Os2FeSn (space group Fm-3m)
functional: DFT (PBEsol)
Debye temperature derived from elastic moduli: 335.9 K

HfNbCN (space group P4/mmm), on the lattice of TiNbCN
functional: DFT (PBEsol)
Debye temperature derived from elastic moduli: 697.6 K

ScTaO4 (space group Pmn21)
functional: DFT (PBEsol)
Debye temperature derived from elastic moduli: 307.0 K

ZrTiN2 (space group P4/mmm)
functional: optB88-vdW
Debye temperature derived from elastic moduli: 754.5 K

GeSi4 (space group C2/m)
functional: GFN1-xTB (tight binding)
Debye temperature derived from elastic moduli: 470.5 K

Al2PAs (space group Cm)
functional: GFN1-xTB (tight binding)
Debye temperature derived from elastic moduli: 394.2 K

CoFe (space group Pm-3m)
functional: r2SCAN meta-GGA
Debye temperature derived from elastic moduli: 549.2 K

Sb (space group P63/mmc)
functional: DFT-LDA
Debye temperature derived from elastic moduli: 186.8 K
experiment: Sb (R-3m): Debye temperature = 200 K (calorimetric, heat capacity Debye fit)

ScAlO3 (space group R3c)
functional: DFT-LDA
Debye temperature derived from elastic moduli: 797.5 K

RbH2PO3Te (space group Cm)
functional: DFT (PBEsol)
Debye temperature derived from elastic moduli: 243.6 K

rock-salt LiBr
functional: DFT (PBE)
Debye temperature derived from elastic moduli: 276.7 K
experiment: Debye temperature = 249 K (NaCl structure, 298 K, from elastic constants)

InScN2 (space group R3m)
functional: DFT (PBEsol)
Debye temperature derived from elastic moduli: 402.5 K

InAlPSb (space group Pmm2)
functional: PET-OMAD-S (machine-learned potential)
Debye temperature derived from elastic moduli: 264.0 K

In2Al2P3Sb (space group Pm)
functional: DFT (PBEsol)
Debye temperature derived from elastic moduli: 312.2 K

In5GaNAs5 (space group Cm)
functional: MACE-MPA-0 (machine-learned potential)
Debye temperature derived from elastic moduli: 229.2 K

CSi7 (space group P-4m2)
functional: GFN1-xTB (tight binding)
Debye temperature derived from elastic moduli: 606.7 K

infinite-layer CaCuO2
functional: r2SCAN meta-GGA
Debye temperature derived from elastic moduli: 572.6 K

IrCu (space group P-6m2)
functional: DFT (PBEsol)
Debye temperature derived from elastic moduli: 344.3 K

In2GaP2As (space group P3m1)
functional: DFT-LDA
Debye temperature derived from elastic moduli: 310.9 K

Be2CrCo (space group Fm-3m)
functional: DFT (PBEsol)
Debye temperature derived from elastic moduli: 591.9 K

BiInN2 (space group P4/mmm)
functional: DFT (PBE)
Debye temperature derived from elastic moduli: 365.1 K

Ga2AlAs3 (space group I-4m2)
functional: MACE-MPA-0 (machine-learned potential)
Debye temperature derived from elastic moduli: 315.0 K

SnGeSeTe (space group Pmc21)
functional: DFT-LDA
Debye temperature derived from elastic moduli: 170.6 K

BAl5As6 (space group Pmm2)
functional: GFN1-xTB (tight binding)
Debye temperature derived from elastic moduli: 342.2 K